First-principles data

| compound | space group | case | method | remark | result |
|---|---|---|---|---|---|
| MoWS2Se2 | Cm | 2D sheet, 1L nanosheet | DFT-LDA | doubtful | ionization potential 5.6 eV |
| PdSe | P42/m | Sb substituting for Pd (site 3 of 3), 1 in 16 | DFT (PBE) | - | density of states within about 0.4 eV of the Fermi level 0.247 states/eV per atom |
| (0 0 1) elemental potassium surface | Im-3m | 5.2 Å thick film | DFT (PBEsol) | doubtful | density of states within about 0.2 eV of the Fermi level 0.893 states/eV per atom |
| (1 0 0) Cd3SeS2 surface | Imm2 | 4.2 Å thick film | HSE06@PBE | - | electron affinity 3.6 eV |
| langasite-type Sr3Al3Si2TaO14 | - | neutral interstitial O, 46-atom supercell, elemental reference states | DFT-LDA | doubtful: it includes the strain energy of another functional's geometry | formation energy 0.5 eV |
| PbSe | Cmcm | sheet, 4 layers | rev-vdW-DF2 | - | ionization potential 4.6 eV |
| Ga5As4Sb | Cm | neutral Ga-on-As antisite (site 2 of 4), 30-atom cell | r2SCAN meta-GGA | - | mean outward shift of the defect site's first shell of neighbours -0.030 Å; largest shift of a host atom 0.074 Å |
| (0 1 0) yttrium orthoscandate surface | P21/m | 5.6 Å thick film | DFT (PBEsol) | - | ionization potential 4.5 eV |